DFT results

DFT-r2SCAN run on AgGa₂Si₂As₅ (C2, no. 5) finished: density = 5.02 g/cm3, energy above the convex hull of competing phases = 45 meV per atom, energy of cohesion = 3.42 eV per atom